DFT results

formula & symmetry & case & functional & remark & surface energy σ [J m⁻²] \\
\hline
MgZn3S4 & P-43m & (331) surface & r²SCAN+rVV10 & may be polar & 0.9 \\